Calculated properties

the reaction MoH2Cp2* + O* → MoH2(Cp)* + cyclo[CH(O)CHCHCHCH]* on Mo(321) / rev-vdW-DF2 (remark: this method missed its lab check; only an estimate, as no saddle converged) / activation barrier from the separately adsorbed reactants 2.37 eV
reaction Ti(CH3)Cl3* + Al* → Ti(CH3)Cl2* + AlCl* on Al-terminated γ-TiAl(110) / rev-vdW-DF2 (remark: this method missed its lab check) / activation barrier from the separately adsorbed reactants 0.23 eV
the reaction CHCHCHCHCH* + O* → CHCHCHCHC* + OH* on Ir(111) / optB88-vdW//rev-vdW-DF2 (remark: the same calculation in rev-vdW-DF2 missed its lab check) / activation barrier from the separately adsorbed reactants 1.46 eV
reaction Ru(acac)* + O* → Ru(CH3C(O)CHC(CH2)O)* + OH* on Ru(0001), acac: acetylacetonate / RPBE//rev-vdW-DF2 / activation barrier from the separately adsorbed reactants 1.51 eV
the reaction CH3C(O)NCH2* + O* → CH3C(O)NCH* + OH* on Cu(111) / r2SCAN+rVV10//rev-vdW-DF2 (remark: the same calculation in rev-vdW-DF2 missed its lab check) / activation barrier from the separately adsorbed reactants 1.10 eV
step H2(ad) + F(ad) → HF(ad) + H(ad) on the Si termination of PtSi(011) (axis convention b < a < c) / optB88-vdW//rev-vdW-DF2 (remark: the same calculation in rev-vdW-DF2 missed its lab check) / activation barrier from the separately adsorbed reactants 1.75 eV
surface reaction NH* + O* → OH* + N* on the Al-terminated Al3Ta(110) surface / RPBE//rev-vdW-DF2 / activation barrier from the separately adsorbed reactants 1.12 eV
reaction Ni(EtCp)* + H* → Ni* + EtCpH* on Ni/Si-terminated NiSi(111), EtCpH: 1-ethylcyclopentadiene / rev-vdW-DF2 (remark: this method missed its lab check; the saddle is only one stage's, and another may be higher; DFT didn't follow the whole path) / activation barrier from the separately adsorbed reactants 2.00 eV